Computed values

| crystal | case | functional | remark | stable charge from the valence band maximum to the conduction band minimum of Si$_{0.75}$Ge$_{0.25}$ [e] |
|---|---|---|---|---|
| O vacancy near the interface of SiO$_2$ on Si$_{0.75}$Ge$_{0.25}$(001) strained to Si | 0.4 Å into the amorphous SiO2 from interface 1 | TASK | one site in one model; shallow levels aren't counted | 0.00 |